Calculations on MgZn2Al2 (I4/mmm) with DFT (r2SCAN) yield a density of states within about 0.2 eV of the Fermi level of 0.239 states/eV per atom.
With DFT (r2SCAN), we obtain for intermetallic Ti₃NbRu₄ (110) (P4/mmm) (10.8 Å thin film) a density of states within about 0.2 eV of the Fermi level of 0.640 states/eV per atom.
Calculations on the (110) surface of YScPd2 (Fm-3m) (9.5 Å film) with hybrid DFT (HSE06) yield a density of states within about 0.2 eV of the Fermi level of 0.556 states/eV per atom.
With hybrid DFT (HSE06), we obtain for V₅Se₂S₂ (001) (C2/m) (12.9 Å thin film) a density of states within about 0.2 eV of the Fermi level of 0.457 states/eV per atom.
With DFT (LDA), we obtain for intermetallic NiCu₂Al (100) (I4̄m2) (5.4 Å thin film) (remark: doubtful) a density of states within about 0.2 eV of the Fermi level of 0.484 states/eV per atom.
With HISS, we obtain for the (110) surface of SrCa3Zn2 (P4mm) (7.9 Å film) (remark: doubtful) a density of states within about 0.2 eV of the Fermi level of 0.710 states/eV per atom.
With DFT (LDA), we obtain for Ti₂InN MAX phase (101̄0) (5.3 Å thin film) a density of states within about 0.2 eV of the Fermi level of 0.922 states/eV per atom.
Calculations on a slab cut parallel to the (110) plane of intermetallic Sc₂HfCu (ca. 9 Å thick, in the ordered crystal's own setting, outermost Cu sites occupied by Ag) with hybrid DFT (HSE06) yield a density of states within about 0.2 eV of the Fermi level of 0.886 states/eV per atom.
Calculations on a (110)-oriented surface of LaYNi₂Ge₄ (lanthanum yttrium nickel germanide) (Amm2) (7.4 Å thin film) with r2SCAN+rVV10 yield a density of states within about 0.2 eV of the Fermi level of 0.549 states/eV per atom.
With DFT (PBEsol), we obtain for SmPdZn (P-62m) (remark: doubtful) a density of states within about 0.2 eV of the Fermi level of 3.590 states/eV per atom.
Calculations on a slab cut parallel to the (001) plane of intermetallic SrZn (≈12 Å thick, Zn → Hg substitution at the outermost Zn sites) with DFT (r2SCAN) yield a density of states within about 0.2 eV of the Fermi level of 0.847 states/eV per atom.
With SOGGA, we obtain for intermetallic Sr₂Ag₃In₆ (101̄0) (P6̄2m) (21.9 Å thin film) (remark: doubtful) a density of states within about 0.2 eV of the Fermi level of 0.398 states/eV per atom.